DFT results

Crystal  Symmetry  System  Method  Average volume per atom [Å3/atom]
ordered CdSe0.5Te0.5  P3m1  (11-20) plane strained biaxially by +2%  r²SCAN  33
HgIr7  Fm-3m  (111) plane strained biaxially by -1%  MS2  14